Simulation summary

amorphous Al2O3 layer on beta-Ga2O3(-201), added F atom (bonded to 2 Al at 1.83 to 1.85 Å with an angle of 131°; 0.9 Å into the amorphous Al2O3 from the interface) at an O vacancy with added F (charge +1; 0.9 Å into the amorphous Al2O3 from the interface) in a stack
functional: PBEsol ΔSCF on HSE06 geometries
remark: atoms' shifts narrowly missed their lab check; one small model of the interface; the glass has partly ordered
core-level F 1s binding energy (from the valence band maximum of β-Ga2O3, calibrated to one measured line): 685.81 eV

Al(iPr-amd)(CH3)2 adsorbed on Al-terminated θ-CuAl2(001), iPr-amd: N,N'-diisopropylacetamidinate
functional: r2SCAN+rVV10//rev-vdW-DF2
remark: the same calculation in rev-vdW-DF2 missed its lab check on binding energies
adsorption Gibbs free energy ΔG_ads(T, p) at T = 200 °C and p = 10 Pa, harmonic approximation: 0.62 eV
adsorption Gibbs free energy ΔG_ads(T, p) at T = 300 °C and p = 10 Pa, harmonic approximation: 0.98 eV
adsorption Gibbs free energy ΔG_ads(T, p) at T = 400 °C and p = 10 Pa, harmonic approximation: 1.35 eV

4H-SiC(0001) with bilayer-height steps and H termination away from the reaction site, reaction H(g) + F* → HF(g) (abstraction by a radical) at a surface C atom at a step's edge, H bonded to a neighbouring C, A = 2.62 nm² per cell
functional: ωB97M-V//r2SCAN+rVV10
remark: r2SCAN+rVV10 missed its lab check on barriers; a barrierless path may exist
energy barrier measured from the adsorbed state: 0.77 eV
ETS relative to separated reactants: 0.81 eV
reverse barrier from the adsorbed products: 2.71 eV
energetic span of the reaction path, desorption included (largest rise from any state to a later one): 0.81 eV

bare molybdenum(110), inhibitor layer of HCOOH (bound by HCOOH → CHO2* + ½ H2), slab cell with a surface area of 1.54 nm²
functional: r2SCAN+rVV10
remark: this method missed its lab check on layers' densities and losses
reaction energy per added molecule from 0 to 0.7 per nm²: -2.39 eV
reaction energy per added molecule from 0.7 to 1.3 per nm²: -2.46 eV
reaction energy per added molecule from 1.3 to 2 per nm²: -2.29 eV
reaction energy per added molecule from 2 to 2.6 per nm²: -2.45 eV
reaction energy per added molecule from 2.6 to 3.9 per nm²: -2.24 eV
reaction energy per added molecule from 3.9 to 5.2 per nm²: -2.22 eV

amorphous 3:1:2 indium-gallium-zinc oxide, Zn atom (bonded to 4 O at 1.95 to 2.04 Å), defect-free, melt-quenched sample 1
functional: HSE06 on r2SCAN geometries
remark: such values missed their lab check; a learned potential made the glass
zinc-67 quadrupolar coupling C_Q: -15.8 MHz

amorphous SiO2 with a surface OH density of 4.1 nm⁻², reacted BF3 (split into BF2 (on O) and F (on Si)), adsorption density 0.69 nm⁻²
functional: r2SCAN on r2SCAN+rVV10 geometries
remark: one small patch, and a learned potential made the glass; the surface is metastable, as it has a lower form; other products may be lower
adsorption-induced vacuum level shift ΔE_vac (relative to the surface without adsorbate): -0.06 eV

GaCl3/fluorinated α-Al2O3(0001) (15.3 bridging F nm⁻²), adsorbed as the whole molecule, 0.73 per square nanometre
functional: ωB97M-V//r2SCAN+rVV10
remark: not checked against measurements; counts from the monomer, though the vapour can be largely dimers
adsorption energy (negative if bound): -0.42 eV

reaction Ru(C2H5)Cp(CO)* → Ru(C2H5)(Cp)* + CO* on Ru(0001)
functional: RPBE//rev-vdW-DF2
Ea from the adsorbed reactant: 0.02 eV

gas-phase dissociative ionization e⁻ + Ti(vinyl)4 → Ti(vinyl)3 + C2H3⁺ + 2 e⁻
functional: B2GP-PLYP-D3(BJ)//ωB97X-D3(BJ)
remark: not checked against measurements
thermochemical threshold Eth(0 K): 11.42 eV

bare tungsten(110), reaction MoO2Cl2 → MoO2Cl* + Cl* at a full inhibitor layer of butanethiol (bound by BuSH → C4H9* + S* + ½ H2; 2.7 per nm²), slab cell with a surface area of 1.48 nm²
functional: rev-vdW-DF2//r2SCAN+rVV10
remark: not checked against measurements; the inhibitors move aside, over an unknown barrier; the top may be a constrained point on the way into the layer
ETS relative to the separated reactants: 0.04 eV

transition state of the gas-phase protolysis Ru(C2H5)Cp(CO)2 + HCl → RuCpCl(CO)2 + C2H6, 2-step reaction in the singlet state, step 1
functional: ωB97X-D3(BJ)
Ru–C distance (bond broken in the reaction): 2.32 Å
ruthenium-carbon bond order from Mayer analysis for the bond that the reaction breaks: 0.58
H–Cl distance (bond broken in the reaction): 1.76 Å
hydrogen-chlorine bond order from Mayer analysis for the bond that the reaction breaks: 0.44
Ru-Cl internuclear distance for the bond formed in going from reactants to products: 3.36 Å
Mayer bond order of the Ru–Cl bond formed in the reaction: 0.11

adsorbed PCl3 on clean CoSi2(111) with a Si–Co–Si triple layer as the outermost layer, coverage 0.91 per nm², reacted: split into P (on Co and Si), 2 × Cl (on Si) and Cl (on Co and Si), 3 P-Cl bonds opened
functional: r2SCAN+rVV10
remark: not checked against measurements; other products may be lower
reactive chemisorption energy, gas-phase reference (negative = exothermic): -3.79 eV

reduced-density amorphous InGaZnO4 (ρ = 5.24 g cm⁻³), Ga atom (bonded to 4 O; 3.23 Å from the defect) at interstitial H (charge +1; as a hydroxyl; nearest metals Zn at 2.4 Å, In at 2.6 Å, In at 2.9 Å, In at 3.1 Å and Ga at 3.2 Å)
functional: HSE06 on r2SCAN geometries
remark: such values missed their lab check; a learned potential made the glass
nuclear quadrupole coupling constant C_Q of ⁷¹Ga: 13.7 MHz

Al_Hf–V_O complex at the 180° (010) domain wall in orthorhombic Pca2_1 Hf0.5Zr0.5O2, opposite sign of tetragonal distortion in the two domains, no polar-layer offset, local Pbca structure, cations layered along [001], defect of charge +1 at fractional coordinates (0, 0, 0) and (0.25, -0.25, -0.25) of the paraelectric parent, 3-coordinated oxygen site, wall area 53 Å² per defect, oxygen crosses the cation plane as the wall moves
functional: LDA on r2SCAN+rVV10 geometries
remark: not checked against measurements
barrier to domain-wall motion in the defect-free reference, same wall area: 0.766 eV

gaseous WCl4, name: tungsten tetrachloride
functional: binary-encounter-Bethe (BEB) theory on Hartree-Fock orbitals with an ωB97M-V threshold
remark: not checked against measurements; Hartree-Fock's electronic state may differ from DFT's
total electron-impact ionization cross section at 10 eV: 0.242 Å²
total electron-impact ionization cross section at 12 eV: 0.566 Å²
total electron-impact ionization cross section at 15 eV: 1.70 Å²
total electron-impact ionization cross section at 20 eV: 5.68 Å²
total electron-impact ionization cross section at 30 eV: 10.9 Å²
total electron-impact ionization cross section at 50 eV: 15.2 Å²

C–Cd pair (neutral atoms, isolated), ΔE = E_pair − ΣE_atom, lowest electronic state identified
functional: scalar-relativistic CCSD(T)
remark: not checked against measurements
interaction potential at an internuclear distance of 1.6 Å: 2.257 eV
interaction potential at an internuclear distance of 1.8 Å: 0.229 eV
interaction potential at an internuclear distance of 2 Å: -0.531 eV